{"formula": "Cu2SiSe3", "sg": "Cc", "case": "Cu on Si's site", "xc": "HSE06 hybrid DFT", "(−1/−2) thermodynamic transition level above the valence band edge [eV]": 0.86, "(−1/−2) thermodynamic transition level below the conduction band edge [eV]": 0.53, "(−2/−3) thermodynamic transition level above the valence band edge [eV]": 1.32, "(−2/−3) thermodynamic transition level below the conduction band edge [eV]": 0.07}
{"formula": "wurtzite-stannite HgCu2GeS4", "sg": "No. 31", "case": "Cr-on-Cu substitution", "xc": "HSE06 hybrid DFT", "(+1/0) thermodynamic transition level above the valence band edge [eV]": 0.92, "donor ionization energy (+1/0) [eV]": 0.27}
{"formula": "SmRbO2", "sg": "No. 166", "case": "Zr-on-Sm substitution", "xc": "r²SCAN with HSE06 band edges", "remark": "further charges may be stable; 4f levels left out", "(+1/0) thermodynamic transition level above the valence band edge [eV]": 4.65, "donor ionization energy (+1/0) [eV]": 0.28}
{"formula": "InGaZnO4 (IGZO)", "sg": "No. 10", "case": "N-on-O substitution adjacent to an In vacancy defect, ordered alloy structure", "xc": "HSE06 hybrid DFT", "remark": "N_O–v_In(+4) may not be converged; N_O–v_In(+2) may not be converged", "(+4/+2) thermodynamic transition level above the valence band edge [eV]": 0.98, "(+4/+2) thermodynamic transition level below the conduction band edge [eV]": 2.00}
{"formula": "Rh2O3(II)-type aluminum oxide", "case": "O vacancy defect, Wyck. 4c, x/a = 0, y/b = 0.95, z/c = 0.25", "xc": "HSE06 hybrid DFT", "remark": "further charges may be stable", "(+2/+1) thermodynamic transition level above the valence band edge [eV]": 4.12, "(+2/+1) thermodynamic transition level below the conduction band edge [eV]": 3.37, "(+1/0) thermodynamic transition level above the valence band edge [eV]": 4.26, "donor ionization energy (+1/0) [eV]": 3.23}
{"formula": "titanite-type CaGe2O5", "sg": "C2/c", "case": "Ge on Ca's site", "xc": "HSE06 hybrid DFT", "remark": "further charges may be stable", "(+2/0) thermodynamic transition level above the valence band edge [eV]": 1.75, "(+2/0) thermodynamic transition level below the conduction band edge [eV]": 2.88}
{"formula": "BaP3", "sg": "No. 12", "case": "N-on-P substitution, 8j site at (0.08, 0.27, 0.71)", "xc": "HSE06 hybrid DFT", "(+1/0) thermodynamic transition level above the valence band edge [eV]": 0.11, "donor ionization energy (+1/0) [eV]": 1.05}
{"formula": "HfS2 (hafnium disulphide)", "sg": "No. 166", "case": "Fe-on-Hf substitution", "xc": "r²SCAN+rVV10 with HSE06 band edges", "(+1/0) thermodynamic transition level above the valence band edge [eV]": 0.30, "donor ionization energy (+1/0) [eV]": 1.51, "acceptor ionization energy (0/−1) [eV]": 0.65, "(0/−1) thermodynamic transition level below the conduction band edge [eV]": 1.17, "(−1/−2) thermodynamic transition level above the valence band edge [eV]": 1.49, "(−1/−2) thermodynamic transition level below the conduction band edge [eV]": 0.33}